First-principles data

According to DFT (PBEsol), Ba2 Bi1 O6 Ta1 in Amm2 (starting from the Amm2 structure) (remark: doubtful) has an electron effective mass of 7.27 m_0. According to r2SCAN meta-GGA, Cd4 Hf1 O8 Sn1 in P2/m has an electron effective mass of 0.22 m_0. According to GLLB-SC, Ge5 N8 Si1 in Pm ((010) biaxial strain, ε = +1.5%) has an electron effective mass of 0.28 m_0. At the DFT (PBEsol) level, 8H-SiC ((10-10) biaxial strain, ε = -0.8%) shows an electron effective mass of 0.37 m_0. Measurements on unstrained SiC (α, wurtzite, P63mc) find an electron mass of 0.6 m_e. According to DFT (PBEsol), Al1 Ga3 P4 in P3m1 (+1% [0001] uniaxial strain) has an electron effective mass of 0.29 m_0. At the r2SCAN meta-GGA level, O5 Ta2 in Cm ([010]–[001] shear strain: +3%) shows an electron effective mass of 2.41 m_0. At the DFT (PBE) level, Cu2AlGaS4 in I-4 shows an electron effective mass of 0.18 m_0. At the DFT (PBE) level, ringwoodite (Mg2SiO4) ((001) biaxial strain, ε = -2%) shows an electron effective mass of 0.39 m_0. At the DFT (PBE) level, Hf1 O8 Ti1 Zr2 in Pm ((001) biaxial strain, ε = +1.5%) shows an electron effective mass of 1.24 m_0. At the r2SCAN+D3(BJ) level, As1 F4 Na1 in R-3m (remark: doubtful) shows an electron effective mass of 1.82 m_0. According to DFT (PBEsol), In1 Li1 S2 in P3m1 has an electron effective mass of 0.18 m_0. At the DFT-LDA level, O4 Ti1 Zr1 in I-4m2 shows an electron effective mass of 0.69 m_0.